{"formula": "InGaZnO₄ (indium gallium zinc oxide)", "sg": "P2/m", "case": "Zn_Ga–Zn_Ga pair, Ga and Zn ordered in rows, charge -1, spin 1/2, about Cs symmetry, nucleus: Zn with 4 O at 1.94 to 2.00 Å, 2.46 Å from the atom with the most spin", "xc": "hybrid DFT (HSE06)", "remark": "the isotropic part lacks core polarization", "isotropic part of the zinc-67 hyperfine coupling [MHz]": -24.3, "⁶⁷Zn dipolar hyperfine coupling T (A∥ = a_iso + 2T) [MHz]": 2.95}
{"formula": "diamond cubic Si", "sg": "Fd-3m", "case": "Sn on Si's site next to Zn on Si's site, charge -1, spin 1/2, about C3v symmetry, nucleus: Zn with 3 Si at 2.33 to 2.34 Å and 1 Sn at 2.66 Å, part of the defect, 2.66 Å from the atom with the most spin", "xc": "r2SCAN on HSE06 geometries", "remark": "the isotropic part lacks core polarization", "isotropic part of the zinc-67 hyperfine coupling [MHz]": 8.59, "⁶⁷Zn dipolar hyperfine coupling T (A∥ = a_iso + 2T) [MHz]": 9.99}
{"formula": "wurtzite zinc(II) oxide", "case": "V_Zn–N_O pair, charge 0, spin 1/2, about C1 symmetry, nucleus: Zn with 4 O at 1.93 to 2.07 Å, 2.9 Å from the atom with the most spin", "xc": "DD-PBE0 on HSE06 geometries", "remark": "this charge is never the stable one; the isotropic part lacks core polarization", "isotropic part of the zinc-67 hyperfine coupling [MHz]": 1.62, "⁶⁷Zn dipolar hyperfine coupling T (A∥ = a_iso + 2T) [MHz]": 0.54}